La6Rh2N (P2_1/c) | r2SCAN | electrons per atom (filled shells, N 2p) 3.9 | band centre from the Fermi level (filled shells, N 2p) -3.20 eV
V3Ru4Ga (Pmmm) | r2SCAN | elastic constant (C44) 116 GPa | elastic constant (C55) 121 GPa | elastic constant (C66) 116 GPa
In2CrSnBr6 (P-1) | r²SCAN+U+rVV10 shifted to the HSE06 gap | refractive index at long wavelengths 2.22 | electronic permittivity 4.91 | refractive index at 589 nm 2.34 | birefringence at long wavelengths 0.083 | birefringence at 589 nm 0.110 | onset of direct absorption at 1 per μm 2.87 eV
CaSb2O4 (C2/m) | r²SCAN+rVV10 | electrons per atom (filled shells, Sb 5s) 1.4 | band centre from the valence band top (filled shells, Sb 5s) -6.19 eV | electrons per atom (filled shells, Sb 5p) 1.6 | band centre from the valence band top (filled shells, Sb 5p) -3.41 eV | electrons per atom (filled shells, O 2p) 5.1 | band centre from the valence band top (filled shells, O 2p) -2.83 eV
CsNdGeI6 (P312) | r²SCAN+rVV10 (remark: 4f levels left out) | energy above hull 63 meV/atom | density 4.24 g/cm³ | formation energy with spin-orbit coupling -1.176 eV/atom
InSnICl2 (P1) | r²SCAN+rVV10 | energy above hull 81 meV/atom | cohesive energy 2.91 eV/atom | density 4.27 g/cm³ | formation energy with spin-orbit coupling -0.864 eV/atom
Ra2MgB6O12 (R-3) | r²SCAN shifted to the HSE06 gap | refractive index at long wavelengths 1.67 | electronic permittivity 2.80 | refractive index at 589 nm 1.69 | birefringence at long wavelengths 0.078 | birefringence at 589 nm 0.081 | Abbe number 72
RhSi4 (P3_121) | r2SCAN | formation energy -0.23 eV/atom
TaNi9In2 (P4/mmm) | r2SCAN | nearest neighbours (Ni–Ni) 2.54 Å | nearest neighbours (Ta–Ni) 2.54 Å | nearest neighbours (Ni–In) 2.60 Å
Rb2MnSe2 (Ibam) | r²SCAN+rVV10 | distance to the next valence band of its spin 0.02 eV
SrLa6Te8 (Fm-3m) | r²SCAN+rVV10 | electrons per atom (filled shells, La 5d) 2.1 | electrons per atom (filled shells, La 4f) 0.2 | band centre from the Fermi level (filled shells, La 4f) -2.32 eV | electrons per atom (filled shells, Te 5s) 1.6 | band centre from the Fermi level (filled shells, Te 5s) -11.79 eV | electrons per atom (filled shells, Te 5p) 4.5
CuScOSe (P4/nmm) | r2SCAN | shear modulus 36.6 GPa | Young's modulus 97.8 GPa | Poisson ratio 0.34 | density 5.73 g/cm³ | hydrostatic bulk modulus 99.2 GPa | universal anisotropy index 2.2
Mg4NiRh (I422) | r2SCAN | reflectance (450 nm) 49 % | reflectance (550 nm) 52 % | reflectance (633 nm) 55 % | reflectance (650 nm) 56 %
TlCeSiS4 (P-1) | r²SCAN+rVV10 | energy above hull 0.0 meV/atom | cohesive energy 4.77 eV/atom | density 4.75 g/cm³ | formation energy with spin-orbit coupling -1.343 eV/atom
RuAuZn (P4/nmm) | r2SCAN | wavelength (dip in reflectance) 560 nm | reflectance (dip in reflectance) 62 %
KTlCuBr4 (P2_1/m) | HSE06 | sizes of the largest moments within atomic spheres (Cu) 0.54 μB | sizes of the largest moments within atomic spheres (Br) 0.11 μB